Calculated properties

At the r2SCAN+U fit to orders, mean field level, monoclinic V₂O₃F (Pc) shows a mean-field Curie temperature from energy mapping of 286 K.

According to r2SCAN, hexagonal Nb₂W₂Co₃ (P6/mmm) has a mean atomic volume of 14.2 A^3/atom.

At the rev-vdW-DF2 level, monoclinic chlorine nitrate (NO₃Cl) (P2₁) shows a mean atomic volume of 16.7 A^3/atom.

According to r2SCAN, trigonal K₂TlAc₃Se₆ (P3̄m1) has an electronic dielectric permittivity εel (r2SCAN meta-GGA) of 5.12.

At the HSE06 level, tetragonal Rb₃YF₆ (I4/m) shows a calculated electronic band gap of 8.11 eV.

According to r2SCAN, hexagonal LiNi₃ (P6₃/mmc) has a maximum local moment m_max of 0.68 μB, a μ_0M_s of 0.50 T, a Fermi-level spin polarization magnitude of 49 % and a FM stabilisation energy against the most favourable competing order of 39.6 meV per magnetic atom.

According to PBE, tetragonal Rb₂AgMnCl₆ (I4/mmm) has a ρ of 3.31 g cm⁻³, a ΔE vs. competing phases of -9 meV per atom, an atomization energy per atom of 3.01 eV per atom and an electronic density of states at the Fermi level N(EF) of 0.06 per eV per atom.

At the HSE06 level, orthorhombic NbO₂I (Pnma) shows a calculated minimum direct band gap of 1.90 eV.

At the r2SCAN+rVV10 level, trigonal Tl₄CaO₃ (P3m1) shows a net spin moment of 0.00 μB per atom.

At the r2SCAN+rVV10 level, tetragonal cupric telluride (CuTe) (P4₂/mnm) shows an incompressibility of 66 GPa.

At the r2SCAN level, TiPd2Zn (P63/mmc) shows a formation energy per atom of -0.49 eV per atom.

At the r2SCAN+rVV10 level, tetragonal tungsten tetrachloride oxide (WOCl₄) (I4) shows a formation energy per atom of -1.44 eV per atom. Experiment gives WOCl4 (I4) a formation enthalpy of -671 kJ/mol (298 K).

At the r2SCAN level, Li2Ni3PdGe2 (R3m) shows a mean atomic volume of 11.8 A^3/atom.

According to r2SCAN+rVV10, RbCu2F6 (I41/amd) has a net spin moment of 0.00 μB per atom.

At the r2SCAN level, LiMg2MnH6 (Fm-3m) shows a formation energy per atom of -0.26 eV per atom.

According to r2SCAN linear response, Monte Carlo, orthorhombic LaAc₃Fe₄O₁₂ (Pmc2₁) has an AFM transition temperature T_N from linear-response Jij of 693 K.